DFT results

With HSE, we obtain for the As_N–Mn_Ga pair in wurtzite GaN (charge +1, spin 3/2, about Cs symmetry, nucleus: Ga with 4 N at 1.94 to 1.98 Å, 3.29 Å from the atom with the most spin, mean of 2 alike) (remark: the isotropic part lacks core polarization) an isotropic hf interaction constant a of ⁶⁹Ga of 29.4 MHz and a b(⁶⁹Ga) (axial hf term, A∥ = a + 2b) of 1.65 MHz.